According to r2SCAN meta-GGA, Bi4Se4I3Cl (space group Pm) (remark: doubtful: the cell and its end members may not have kept one structure) has an excess enthalpy over a mechanical mixture of Pnma BiSeI and Pnma BiSeCl of 8.333 meV/atom.